* Al$_{4}$GaBAs$_{6}$ (space group Cm): rMS-RPBEl atomic volume 21.7 Å^3/atom
* In$_{2}$CuAg$_{3}$ (space group Pm): DFT-r2SCAN lattice parameter along the a axis 3.111 Å, lattice parameter b 4.614 Å, unit-cell parameter c 7.641 Å, theoretical density 9.521 g/cm3, mean nearest-neighbour distance 2.859 Å, cell angle beta (conventional cell) 101.3 °